DFT results

[band alignment (HSE06, as a correction to r²SCAN+rVV10)] α-Ge₃N₄(0001) slab (remark: about 0.3 eV less on a face of like energy): VBO relative to Si (HSE06, lowest-energy facet, positive for a VBM below that of Si) = 2.03 eV
[band alignment (HSE06, as a correction to r²SCAN+rVV10)] CdZrAs₂O₈(101̄) slab (C2/m), against: Si (remark: about 1.4 eV less on a face of like energy): VBO relative to Si (HSE06, lowest-energy facet, positive for a VBM below that of Si) = 3.04 eV
[band alignment (HSE06, as a correction to r²SCAN+rVV10)] MnPrO₄(110) slab (P2₁/c), against: Si (remark: about 0.4 eV more on a face of like energy; 4f levels left out): VBO relative to Si (HSE06, lowest-energy facet, positive for a VBM below that of Si) = 1.87 eV
[band alignment (HSE06, as a correction to r²SCAN+rVV10)] C₂N₂(001) slab (Pbca) (remark: about 0.5 eV more on a face of like energy): VBO relative to Si (HSE06, lowest-energy facet, positive for a VBM below that of Si) = 4.06 eV